Calculated properties

InGaZnO4 in a low-density amorphous state at 5.24 g/cm³, In atom (bonded to 5 O; to 4 O without the defect; 3.27 Å from the defect) at an O vacancy holding one H (charge +1; as H on metal; the missing O was bonded to 1 In, 1 Ga and 1 Zn; nearest metals Ga at 1.5 Å, Zn at 2.4 Å, In at 3.3 Å, Zn at 3.4 Å and Zn at 3.4 Å); DFT-r2SCAN (remark: such values missed their lab check, which had only other elements; a learned potential made the glass); ¹¹⁵In quadrupole coupling C_Q (eQV_zz/h) 261 MHz; ηQ 0.53